Simulation summary

We ran r²SCAN on an O atom (bonded to 1 In, 2 Ga and 1 Zn; 2.85 Å from the defect) at interstitial H (charge +1; as a hydroxyl; nearest metals Zn at 2.3 Å, In at 2.5 Å, Zn at 2.6 Å, Ga at 2.6 Å and Zn at 2.8 Å) in glassy InGaZnO4 (remark: not checked against measurements; a learned potential made the glass; without the cell's charged background, about 0.2 eV higher per unit of positive charge; with the core hole its sign may differ) and found that its initial-state O 1s binding-energy shift (relative to its element's mean in the defect-free film) is 0.69 eV and its initial-state O 1s binding-energy shift (relative to the same atom without the defect) is 0.03 eV.